crystal	symmetry	case	functional	remark	result
CH3CH2OH* → CH2CH2OH* + H* on EtCp-precovered Mo(110) (2.3 EtCp/nm²)	-	A = 1.75 nm²	harmonic transition-state theory on r2SCAN+rVV10//rev-vdW-DF2	the same calculation in rev-vdW-DF2 missed its lab check on clean surfaces' barriers	log10 of the forward rate constant in s⁻¹ (200 °C) 4.8; log10 of the forward rate constant in s⁻¹ (300 °C) 5.9; log10 of the forward rate constant in s⁻¹ (400 °C) 6.7; log10 of the backward rate constant in s⁻¹ (300 °C, per site at unit coverages) 2.7; log10 of the reaction probability per collision from the gas (300 °C, if the layer doesn't block it) -5.5
(0001) surface of β-Si3N4 bearing 6.0 NH2 and 6.0 NH per square nanometer	-	band of the wag of NH2 bonded to Hf and Si (the lower in wavenumber of 2 such; one mode per cell) at the reacting site before the step N-HfCl(NH2)2* + NH3 → N-Hf(NH2)3* + HCl (earlier: HfCl4 binds at N-H and loses Cl as HCl, then NH3 replaces the grafted group's Cl with NH2, releasing HCl (twice)), simulation cell of 1.5 nm²	r2SCAN+rVV10	-	share of the named motion in the band 70 %
the gas-phase reaction MoH2Cp2 + C6H5OH → MoH2(OC6H5)Cp + CpH	-	second reactant: a molecular model of a phenolic hydroxyl; surface modeled: an oxidised carbon mask, or a resist	transition-state theory with Eckart tunneling on ωB97M-V//ωB97X-D3(BJ)	not checked against measurements; part of the path wasn't followed, so the barrier may be higher	log10 of the reaction probability per collision (100 °C, high-pressure limit) -29.6; log10 of the reaction probability per collision (200 °C, high-pressure limit) -24.8; log10 of the reaction probability per collision (300 °C, high-pressure limit) -21.5; log10 of the reaction probability per collision (400 °C, high-pressure limit) -19.3
4H-silicon carbide	P6_3mc	Al–vacancy complex (Al_Si–V_C), C_h–Si_k site pair, total magnetization 1 μ_B (q = 0) and 0 μ_B (q = -1)	HSE06	the spin is unsure; such values missed their lab check	relaxation energy (charge 0, from the geometry of charge -1) 0.58 eV; Huang Rhys factor (charge 0, from the geometry of charge -1) 14; effective phonon energy (charge 0, along the 0/-1 configuration coordinate) 36 meV; relaxation energy (charge -1, from the geometry of charge 0) 0.47 eV; Huang Rhys factor (charge -1, from the geometry of charge 0) 11; effective phonon energy (charge -1, along the 0/-1 configuration coordinate) 37 meV
clean Ru(0001)	-	band of the symmetric Ru-Al stretch of Al bonded to C, O and three Ru (mixed with the skeletal bend at Al bonded to C, O and three Ru; motion of the slab's own bonds; one mode per cell) at the reacting site after the step AlMe2(OiPr) → AlMe(OiPr)* + Me*, simulation cell of 1.0 nm²	PBEsol	such values missed their lab check in r2SCAN+rVV10; the product may have lower forms	harmonic wavenumber 293 cm-1
cubic Y2O3	Ia-3	Ge on Y's site next to N on O's site, charge +3, spin 1/2, on the Y site with 6 O at a mean 2.28 Å, about C1 symmetry, nucleus: Y with 5 O at 2.16 to 2.28 Å, 3.27 Å from the atom with the most spin	HSE06	the isotropic part lacks core polarization	principal ⁸⁹Y hyperfine value (smallest in size) -0.07 MHz; principal ⁸⁹Y hyperfine value (middle in size) -0.07 MHz; principal ⁸⁹Y hyperfine value (largest in size) -1.05 MHz
(Ga, Y) co-doped layered hexagonal AlN with 16.7% Ga and 16.7% Y on the cation sites, layers held flat	-	fully relaxed, single Al32Ga8Y8N48 SQS	PBEsol	not checked against measurements	lattice constant a 3.418 Å; lattice constant c 4.412 Å
bare GaAs (110) substrate	-	O atom (bonded to O, and to 2 Ga of the surface) of intact adsorbed O2, adsorbed at a surface density of 0.74 × 10¹⁴ per cm²	r2SCAN+rVV10	a bond of the surface opens	bond length O-O 1.50 Å; shortest bond length O-Ga (to the surface) 1.91 Å; longest bond length O-Ga (to the surface) 2.15 Å; height above the adsorbate-free surface's top heavy atom -1.1 Å
hexagonal lanthana	P-3m1	Si–Si complex (Si_La–Si_La), charge 0, C1 but nearly Cs symmetry, local vibrational mode: the 6th highest of 6, mainly a stretch of O-Si	r2SCAN	its lab check passed, but had no case like this	isotope shift of the harmonic wavenumber (³⁰Si in place of ²⁸Si at both of the defect's Si) -8.1 cm-1; isotope shift of the harmonic wavenumber (¹⁸O in place of ¹⁶O at an O 1.72 Å from the defect's Si) -21.3 cm-1
rutile titania	P4_2/mnm	Tc at the Ti position (Tc_Ti), charge -2, spin 3/2, about Cs symmetry, nucleus: Tc with 6 O at 1.97 to 2.06 Å, part of the defect and with the most spin	r2SCAN on HSE06 geometries	transition-metal guests' couplings missed their lab check; this charge is never the stable one; the orbital term is left out, and may be large	isotropic ⁹⁹Tc hyperfine coupling a -250 MHz; axial ⁹⁹Tc hyperfine coupling b (A∥ = a + 2b) 33.3 MHz
gas-phase ligand exchange Ti(N(CH3)2)3Cp + AlCl3 → Ti(N(CH3)2)3Cl + AlCpCl2	-	-	ωB97X-D3(BJ)	-	reaction entropy at 298 K and 1 bar 31.2 J/(mol K); zero-point contribution to the reaction enthalpy -1.7 kJ/mol
alpha-aluminum oxide	-	Mo interstitial (Mo_i), spin state with total moment 2 μB for defect charge +2 and 1 μB for defect charge +1	r2SCAN	from an extrapolated curve; such barriers missed their lab check, and real ones can be far lower	classical capture barrier from the configuration-coordinate curves (electron capture at charge +2) 0.66 eV
trimolybdenum silicide	Pm-3n	vacancy-mediated Pt diffusion, occupying the Mo lattice site, associated with a missing Mo atom	r2SCAN	not checked against measurements	solute-vacancy binding energy (positive if they attract) 1.27 eV
Al/Au(111) (single adatom, 3% biaxial tensile strain)	-	-	RPBE	not checked against measurements; the search for paths was incomplete; the adatom is metastable, as it's lower once it enters or rearranges the surface; a saddle lies slightly off the traced path	hopping diffusion barrier in the easiest direction 0.142 eV; barrier for exchange with a surface atom 0.008 eV
fluorine-doped c-SrTiO3 (Pm-3m) (F on 4.17% of O sites, 2.1×10²¹ F atoms per cm³)	-	neutral dopants arranged periodically, fixed undoped r2SCAN cell, without spin-orbit interaction	TASK on r2SCAN geometries	not checked against measurements; forms that distort the whole host were lower	Fermi level above the conduction band edge 0.192 eV
monoclinic hafnia	P2_1/c	S–Ti complex (S_O–Ti_Hf), charge -2, spin 1, on the O site with 3 Hf at a mean 2.08 Å, about C1 symmetry, nucleus: Hf with 6 O at 2.05 to 2.32 Å and 1 S at 2.36 Å, 4.42 Å from the atom with the most spin	PBEsol on HSE06 geometries	-	net spin on the atom (in its Voronoi cell) 0.024 electrons
amorphous indium zinc oxide with an atomic In:Zn ratio of 1:2	-	O atom (bonded to 1 In and 2 Zn; 3.56 Å from the defect) at an O vacancy holding one H (charge +1; as H on metal; the missing O was bonded to 1 In and 3 Zn; nearest metals Zn at 1.7 Å, Zn at 2.0 Å, Zn at 2.3 Å, In at 2.8 Å and In at 3.1 Å)	r2SCAN	not checked against measurements; a learned potential made the glass; includes a lasting rearrangement of the glass; without the cell's charged background, about 0.2 eV higher per unit of positive charge; with the core hole its sign may differ	initial-state O 1s binding-energy shift (relative to its element's mean in the defect-free film) -0.34 eV; initial-state O 1s binding-energy shift (relative to the same atom without the defect) 0.02 eV
Ni2Al3	P-3m1	one N atom captured by the Ni monovacancy	r2SCAN	not checked against measurements; the lowest interstitial has a host atom off its site, which may take a high barrier to reach; in the undisturbed crystal it would dissolve less, bind to vacancies more strongly and perhaps move faster	log10 of the vacancies per host atom needed to trap half of the N (100 °C) -16.4; log10 of the vacancies per host atom needed to trap half of the N (400 °C) -8.8; log10 of the vacancies per host atom needed to trap half of the N (800 °C) -5.3
amorphous indium gallium oxide with an atomic In:Ga ratio of 1:5	-	O atom (bonded to 1 In and 2 Ga; 2.92 Å from the defect) at an O vacancy holding one H (charge +1; as H on metal; the missing O was bonded to 3 Ga; nearest metals Ga at 1.9 Å, Ga at 2.1 Å, Ga at 2.4 Å, Ga at 3.4 Å and Ga at 3.6 Å)	HSE06 on r2SCAN geometries	such values missed their lab check; a learned potential made the glass; includes a lasting rearrangement of the glass	quadrupole coupling C_Q of ¹⁷O 6.03 MHz
cubic diamond (carbon)	-	substitutional Pd dopant (Pd_C), charge -2, spin 1, about C3v symmetry, nucleus: C with 4 C at 1.54 to 1.56 Å, 2.97 Å from the atom with the most spin, mean of 3 alike	r2SCAN on HSE06 geometries	-	net spin on the atom (in its Voronoi cell) 0.017 electrons
hexagonal boron nitride	-	N on the B site (N_B), spin state with total moment 1 μB for defect charge +1 and 0 μB for defect charge 0	HSE06	such values missed their lab check	emission width at 0 K (hole capture at charge 0) 0.65 eV
β-gallium(III) oxide	-	Li–Si complex (Li_Ga–Si_Ga), charge 0, at a 4-fold site of Ga, C1 symmetry, atom: the defect's Si, with 4 O as neighbours	r2SCAN	-	single-atom (Einstein) wavenumber (stiffest axis, with all other atoms held) 698 cm-1; single-atom (Einstein) wavenumber (middle axis, with all other atoms held) 614 cm-1; single-atom (Einstein) wavenumber (softest axis, with all other atoms held) 590 cm-1
HZO	Pc	Pt at the Hf position (Pt_Hf), polar orthorhombic phase, Hf and Zr in alternate (001) planes, charge -1, spin 1/2, about C1 symmetry, nucleus: O with 2 Zr at 2.06 to 2.16 Å and 1 Hf at 2.10 Å, 2.63 Å from the atom with the most spin	DD-PBE0 on HSE06 geometries	-	isotropic ¹⁷O hyperfine coupling a -25.4 MHz; axial ¹⁷O hyperfine coupling b (A∥ = a + 2b) -6.93 MHz; quadrupole coupling eQVzz/h of ¹⁷O -1.54 MHz; net spin on the atom (in its Voronoi cell) 0.047 electrons
clean Rh(111)	-	band of the symmetric Rh-Ti stretch of Ti bonded to two Cl and four Rh (mixed with the symmetric Ti-Cl stretch of Cl bonded to Rh and Ti; one mode per cell) at the reacting site after the step TiCl3* → TiCl2* + Cl* (earlier: TiCl4 dissociates at its bond to Cl), simulation cell of 1.0 nm²	r2SCAN+rVV10	such values missed their lab check in r2SCAN+rVV10; the product may have lower forms	harmonic wavenumber 338 cm-1
gas-phase proton-transfer reaction WCl2I3 + HI → WClI4 + HCl	-	-	ωB97X-D3(BJ)	-	W-I distance (new bond in the first product) 2.61 Å; W-I Mayer bond order (new bond in the first product) 1.19; Hirshfeld charge on the W in the first product 0.29 e; H-Cl distance (new bond in the second product) 1.28 Å; H-Cl Mayer bond order (new bond in the second product) 0.99
gas-phase dissociative ionization e⁻ + TiCl(NMe2) → TiCl + NMe2⁺ (rearranged) + 2 e⁻	-	-	ωB97M-V//ωB97X-D3(BJ)	not checked against measurements	thermochemical threshold energy at 0 K 9.25 eV
fluorinated rutile SnO2(110), with 9.3 F per nm²	-	reaction Sn(N2H4)* + 4 F* → Sn vacancy + SnF4(N2H4)(g) at a top Sn atom (originally bonded to 5 O and 1 F), 1.29 nm² cell	r2SCAN+rVV10	not checked against measurements; a state may be metastable; sensitive to the slab's thickness	desorption energy of the etch product 5.70 eV
HF2⁻ attack on an Al(OH)F(H2O)-NHAl(OH)2(H2O) cluster representing AlN with Al–N bond rupture in aqueous medium	-	3 additional explicit waters, etchant concentration 1 mol/L, via initial coordination of the entering group to the metal	r2SCAN-D4/SMD//B3LYP-D4	this method missed its lab check; rough, as its top isn't a saddle; the metal has fewer neighbors than in many solids, so may react far more easily than its film; the metal may hold too few waters; ωB97M-V's barriers on metals are below measured ones; forms with a further bridge, which can be much lower, were left out	Gibbs energy barrier at 25 °C (largest rise from the reactants or any minimum reached first) 39.3 kJ/mol; log10 of the Eyring rate per bond in s⁻¹ (25 °C, 1 mol/L of etchant) 5.9
Ti(CH3)Cl2 adsorbed on the Si/Ti termination of Ti5Si3(0001)	-	-	rev-vdW-DF2	this method missed its lab check; the program warned about an electronic state	formation energy (against Ti(s), CH4(g), HCl(g) and H2(g)) -4.88 eV
GaAs (F-43m) at a substitutional Mn doping level of 6.9×10²⁰ cm⁻³ (Ga-site dopant fraction x = 3.12%)	-	ordered doping, neutral -43m-symmetry centers, lattice parameters constrained to undoped r2SCAN values, excluding spin-orbit coupling	r2SCAN	the same calculation in HSE06 missed its lab check	rise of the absorption edge (undoped host with as many holes in rigid bands) 0.417 eV; optical effective mass (undoped host with as many holes in rigid bands) 0.409 m_e; unscreened plasma energy (undoped host with as many holes in rigid bands) 1.52 eV
wurtzite ZnO with Li on 8.33% of the cation sites and Y on 8.33% of the cation sites	-	stress-free, one quasi-random Zn40Li4Y4O48 cell	PBEsol	not checked against measurements	lattice constant a 3.282 Å; lattice constant c 5.168 Å
unpassivated (10-10) face of wurtzite ZnO	-	ordered monolayer of the carboxylic acid C11H5F17O2 (R-COOH → RCOO* + H*, R = 1H,1H,2H,2H-perfluorodecyl, H* on a surface anion), packing density 2.98 molecules/nm², 1 per supercell	optB88-vdW on rev-vdW-DF2 geometries	not checked against measurements	reaction energy per molecule (from the uncoated surface and the gas, negative if favourable) -3.61 eV